Computed values

formation of Al(CH3CH(CH3)O)* and I* from Al(CH3CH(CH3)O)I* on the Al-terminated (110) facet of Al3Ti; harmonic transition-state theory on RPBE//rev-vdW-DF2; base-10 logarithm of the forward reaction rate constant in s⁻¹ at 200 °C: 7.8; base-10 logarithm of the forward reaction rate constant in s⁻¹ at 300 °C: 8.8; base-10 logarithm of the forward reaction rate constant in s⁻¹ at 400 °C: 9.4; log10 of the site-normalized backward rate constant in s⁻¹ at unit coverages, 300 °C: 12.2
gaseous TaBr5⁺, doublet, rearranged, cation of: tantalum pentabromide; ωB97X-D3(BJ); shortest Ta–Br distance: 2.336 Å
gas-phase dissociative ionization e⁻ + SiMe2(iPr) → SiMe2 + iPr⁺ + 2 e⁻; ωB97M-V//ωB97X-D3(BJ) (remark: not checked against measurements); thermochemical threshold at 0 K: 9.46 eV
silver(I) orthoborate [R32, #155], r²SCAN geometry; HSE06 + Boltzmann transport with a constant mean free path (remark: the same calculation in r2SCAN missed its lab check; its Fermi surface is small, so slight doping could change this greatly; the lattice has imaginary phonons at 295 K in one or more functionals; a component's sign depends on the scattering that is assumed); ordinary Hall coefficient R_0 at 295 K in a weak field parallel to a (negative for electron-like carriers): -819 ×10⁻¹⁰ m³/C; R_H (ordinary, B → 0, B ∥ c, T = 295 K, negative if electron-like): -2120 ×10⁻¹⁰ m³/C; ordinary ⟨R_H⟩ (295 K, B → 0, orientation average): -1250 ×10⁻¹⁰ m³/C
β-Si3N4(0001) with no adsorbed species, gain peak (mostly the antisymmetric deformation of CH3 bonded to C) in the infrared difference spectrum (after less before, reacting groups only, field normal to the surface, 20 cm-1 line width) of the step Hf(NEtMe)4 → Hf(NEtMe)3* + NEtMe*, 1.5 nm² supercell; r²SCAN+rVV10 (remark: not checked against measurements; the product may have lower forms); ΔI_IR gained per cell (equal-height single line): 26 km/mol
the gas-phase reaction CuCp(PMe3) → CuCp + PMe3; ωB97M(2)//PBE0-D3(BJ) (remark: this method missed its lab check); bond dissociation enthalpy at 298 K: 243.3 kJ mol⁻¹
reaction Ru(dmbd)* → Ru* + dmbd* on Al-terminated RuAl(100), dmbd: 2,3-dimethylbutadiene; harmonic transition-state theory on optB88-vdW//rev-vdW-DF2 (remark: the same calculation in rev-vdW-DF2 missed its lab check on barriers; DFT didn't follow the whole path); base-10 logarithm of the forward reaction rate constant in s⁻¹ at 200 °C: -0.9; base-10 logarithm of the forward reaction rate constant in s⁻¹ at 300 °C: 1.3; base-10 logarithm of the forward reaction rate constant in s⁻¹ at 400 °C: 2.9; log10 of the site-normalized backward rate constant in s⁻¹ at unit coverages, 300 °C: 6.3
hydroxylated (0001) surface of α-Al2O3 with a bridging OH density of 15.3 nm⁻², C atom (bonded to 3 H and C; one of 4 alike) of intact adsorbed Hf(OEt)4, adsorbate coverage of 0.73 per nm²; r²SCAN on r²SCAN+rVV10 geometries; atoms-in-molecules (AIM) charge on C in the ground state: -0.02 e; final-state Bader charge of C, including the core-hole charge: -1.11 e; screening electrons gained by the adsorbate with the core hole (Bader count, which overstates charge transfer): 0.07; max–min spread in initial-state C 1s chemical shifts among like atoms: 0.21 eV
Cl on O's site in a stack of amorphous HfO2 between Ti3AlC(001) electrodes, 1.9 Å from the electrode's outer plane at interface 1, at a site bonded to 1 Al + 2 Hf, 7.2×10¹³ per cm²; LAK (remark: one site in one model; includes a wider rearrangement of the stack; only its sign was checked against measurements); change in electron barrier height, ΔΦ_B,n (positive = higher EWF): -0.02 eV
CuAu-I Ga0.5Al0.5As, W at an interstitial site, ordered alloy, elemental reference states for all atomic chemical potentials; r²SCAN with HSE06 band edges (remark: a lower state may be missing; not checked against measurements); E_form (E_F at midgap): 4.62 eV; stable charge state q at midgap E_F: 0.00 e
aqueous-phase ligand substitution step [SiF4(OH)2]²⁻ + HF ⇄ [SiF5(OH)]²⁻ + H2O; PBE0-D3(BJ)/SMD//B3LYP-D4 with no outer waters (remark: not checked against measurements, and ωB97M-V/SMD's mean absolute error on binding constants is 8.1 log units); decadic logarithm of K_eq at 25 °C: 11.7
surface species SiClN(C(CH3)(NCH3))(CH3) on Si-terminated NiSi2(111); RPBE//rev-vdW-DF2 (remark: the same calculation in rev-vdW-DF2 missed its lab check); E_form relative to CH4, NH3, SiH4, HCl and H2 gases: 4.52 eV
single Mo adatom on freestanding 1H-MoS2 monolayer with a vertical O_S + O_S substitutional pair, as adsorbed, periodic sheet model with 81 atoms; HSE06+rVV10 on r²SCAN+rVV10 geometries; HOMO level, with the atom-side vacuum level as zero: -5.22 eV; LUMO energy relative to the vacuum level on the atom's side: -4.02 eV
the reaction CCH2CH2C* → CCH2CHC* + H* on Ru(0001); harmonic transition-state theory on RPBE//rev-vdW-DF2; base-10 logarithm of the forward reaction rate constant in s⁻¹ at 200 °C: 6.9; base-10 logarithm of the forward reaction rate constant in s⁻¹ at 300 °C: 8.0; base-10 logarithm of the forward reaction rate constant in s⁻¹ at 400 °C: 8.7; log10 of the site-normalized backward rate constant in s⁻¹ at unit coverages, 300 °C: 7.0
gas-phase CrO2Cl2 + Al(CH3)3 ligand-exchange product complex before dissociation into CrO2(CH3)Cl and Al(CH3)2Cl, S = 0; ωB97X-D3(BJ); Al-Cl bond distance (bond that forms during the reaction): 2.17 Å; Mayer bond order of the Al–Cl bond formed in the reaction: 0.95
NiAs-type CuSn [P63/mmc], r2SCAN structure; r²SCAN + SOC; G/A (ballistic) across (0001): 0.800 ×10¹⁵ S/m²; G/A (ballistic) across (10-10): 0.836 ×10¹⁵ S/m²; G/A (ballistic) across (11-20): 0.838 ×10¹⁵ S/m²; G/A (ballistic) across (10-11): 0.809 ×10¹⁵ S/m²